Crystal & Space group & Functional & Result \\
\hline
C$_{8}$H$_{12}$Cl$_{4}$FeN$_{6}$ & P$\bar{1}$, triclinic & r2SCAN+rVV10 shifted to the HSE06 gap & refractive index at 589 nm (at 64° from a) 0.04; refractive index at 589 nm (at 30° from c) 1.84; refractive index at 589 nm (at 32° from a) 2.14 \\
Li$_{2}$LaPuO$_{2}$Se$_{2}$ & P4mm, tetragonal & r2SCAN shifted to the HSE06 gap & refractive index at 589 nm (across c) 2.30; refractive index at 589 nm (along c) 2.19 \\
Tl$_{3}$Sm$_{2}$HoTe$_{6}$ & C2/m, monoclinic & r2SCAN+rVV10 shifted to the HSE06 gap & refractive index at 589 nm (along b) 3.55; refractive index at 589 nm (along a) 3.55; refractive index at 589 nm (perpendicular to the ab plane) 3.59 \\
Li$_{3}$NdY$_{2}$Se$_{6}$ & C2/m, monoclinic & r2SCAN shifted to the HSE06 gap & refractive index at 589 nm (perpendicular to the ab plane) 2.55; refractive index at 589 nm (along a) 2.68; refractive index at 589 nm (along b) 2.68 \\
Rb$_{2}$VBr$_{6}$ & Immm, orthorhombic & r2SCAN+U+rVV10 shifted to the HSE06 gap & refractive index at 589 nm (along a) 3.06; refractive index at 589 nm (along b) 2.90; refractive index at 589 nm (along c) 2.93 \\
Ba2OSe & P4/nmm & r2SCAN+rVV10 shifted to the HSE06 gap & refractive index at 589 nm (across c) 2.22; refractive index at 589 nm (along c) 2.17 \\
C13H19AlCl2N2 & C2/c & r2SCAN+rVV10 shifted to the HSE06 gap & refractive index at 589 nm (nearly perpendicular to the bc plane) 1.60; refractive index at 589 nm (at 4° from c) 1.69; refractive index at 589 nm (along b) 1.72 \\
RbMn(PO4)2 & P-1 & r2SCAN+U shifted to the HSE06 gap & refractive index at 589 nm (at 28° from c) 1.16; refractive index at 589 nm (at 14° from a) 2.02; refractive index at 589 nm (at 39° from b) 2.09 \\
NbV$_{5}$(PO$_{4}$)$_{6}$ & P1, triclinic & r2SCAN+U shifted to the HSE06 gap & refractive index at 589 nm (at 56° from a) 1.91; refractive index at 589 nm (at 58° from b) 1.95; refractive index at 589 nm (at 35° from b) 2.20 \\
ZnAl$_{2}$B$_{28}$ & P1, triclinic & r2SCAN shifted to the HSE06 gap & refractive index at 589 nm (at 37° from c) 3.30; refractive index at 589 nm (at 17° from a) 3.38; refractive index at 589 nm (at 22° from b) 3.42 \\
InSn3Cl7 & C2/m & r2SCAN+rVV10 shifted to the HSE06 gap & refractive index at 589 nm (at 26° from c) 2.32; refractive index at 589 nm (at 43° from a) 2.41; refractive index at 589 nm (along b) 2.48 \\
AgAuF$_{3}$ & P2$_{1}$/c, monoclinic & r2SCAN shifted to the HSE06 gap & refractive index at 589 nm (along b) 2.40; refractive index at 589 nm (along a) 2.80; refractive index at 589 nm (perpendicular to the ab plane) 2.98 \\